| formula | space group | case | method | remark | result |
|---|---|---|---|---|---|
| D019 Fe3Ge | P63/mmc | (10-11) surface, 6.0 Å film | PBEsol | - | magnetic moment per atom 1.63 μB per atom |
| CaSb3 | C2/m | Sb_i^{×}, 32-atom cell | HSE06 | - | electronic DOS in a window of about ±0.4 eV centered on the Fermi energy 0.217 states/eV per atom |
| Zn3IrNi2La3 | P-6 | - | PET-OMat-S (machine-learned potential) | - | G_VRH 27.24 GPa; E_Hill 73.06 GPa; max. Γ phonon freq. (computed cell) 170.4 cm-1; ΔH_mix relative to LaIrZn (P-62m) and LaNiZn (P-62m) -14.36 meV atom⁻¹; ν_VRH 0.341; vL (polycrystal) 3.686 km/s |
| Hf2CuAs4 | P-4m2 | Zn substituting for Cu, 1 in 4 | r²SCAN+rVV10 | - | electronic DOS in a window of about ±0.4 eV centered on the Fermi energy 0.200 states/eV per atom |
| Sn2Se3(001) | Pnma | 7.1 Å film | PET-OMAD-S (machine-learned potential) | - | surface energy 0.11 J/m² |
| NiIrGe2Si2 | R-3m | As_Ge, 1 in 8 | r2SCAN | - | energy of substitution 0.06 eV |
| Ga7P2As4Sb | R3m | Pb_Ga (site 3 of 7), 1 in 21 | r²SCAN+rVV10 | - | energy of substitution 2.11 eV |
| B33 AlZr | - | Ta_Zr, 1 in 12 | SG4 | - | electronic DOS in a window of about ±0.4 eV centered on the Fermi energy 0.719 states/eV per atom |
| Pb3Mg2Se3S2 | Imm2 | - | r2SCAN | - | density 6.441 g/cc; mean nearest-neighbour distance 2.780 Å; cell parameter a 4.055 Å; b-axis lattice constant 5.929 Å; c-axis lattice parameter 20.83 Å; mean S–neighbor distance (6 nearest neighbors) 2.917 Å |
| Y2S2Se | Immm | (010) surface, 10.7 Å film | MVS | - | ionization potential 6.21 eV |
| TaLaBa2O6 | R-3 | Zr_La, 1 in 4 | r2SCAN | - | cell parameter a 6.068 Å; c-axis lattice parameter 14.75 Å; mean dopant-site bond length (CN = 6) 2.182 Å; ΔV/V (per-atom volumes) -3.183 % |
| CoIr2(001) | I4/mmm | 10.9 Å film | PBEsol+DMFT | - | largest screened d-shell local moment in the paramagnetic phase 0.573 Bohr magnetons; max. d-shell μ_inst 1.598 Bohr magnetons; mass enhancement m*/m 1.399 |
| tetragonal MoGe2 | - | Re_Ge, 1 in 18 | MS2 | doubtful: it includes the strain energy of another functional's geometry | energy of substitution 3.15 eV |
| ordered CaGa1.5Al0.5(010) | Cm | 4.5 Å film | LDA | doubtful: it includes the strain energy of another functional's geometry | surface energy 1.08 J/m² |
| Ta3V2Mo3 | Immm | - | SevenNet-0 (machine-learned potential) | - | atomic volume 16.2 Å3/atom |
| NiFe3(0001) | R-3m | 4.8 Å film | PBEsol | - | electronic DOS in a window of about ±0.2 eV centered on the Fermi energy 1.051 states/eV per atom; spin polarisation of the electronic states near the Fermi level -53.02 %; largest atomic spin magnetic moment 2.841 Bohr magnetons |
| In5MnCa | P4/mmm | V_In^{×} (11-fold site), 28-atom cell, from the pure elements | PBEsol | - | formation energy E_f 1.49 eV |
| Sn2Ru3Sc(10-10) | P-3m1 | 3.9 Å film | r2SCAN | - | electronic DOS in a window of about ±0.2 eV centered on the Fermi energy 0.983 states/eV per atom |
| MnYGe | Pnma | Fe_Mn, 1 in 8 | PBEsol | - | energy of substitution 0.00 eV |
| PdCaO3 | P6322 | - | HSE06 | - | theoretical largest energy gap near the Fermi level 3.416 eV; theoretical HOMO-LUMO energy gap ΔEHL 3.416 eV |
| Zn5MgSSe5 | Cm | V_Se^{×} (site 1 of 5), 36-atom cell, from the pure elements | PET-MAD-S 1.6 (machine-learned potential) | - | formation energy E_f 4.05 eV |
| tetragonal FeSi2 | - | Li_Fe, 1 in 8 | r2SCAN | - | cell parameter a 2.678 Å; c-axis lattice parameter 5.143 Å; mean dopant-site bond length (CN = 8) 2.367 Å; ΔV/V (per-atom volumes) 0.596 % |
| Sc5AsSe5 | C2/m | - | r2SCAN | - | atomic volume 21.9 Å3/atom |
| TaFeTe3 | P21/m | sheet, 1 layer | BEEF-vdW | - | electronic DOS in a window of about ±0.2 eV centered on the Fermi energy 0.368 states/eV per atom; largest atomic spin magnetic moment 2.114 Bohr magnetons |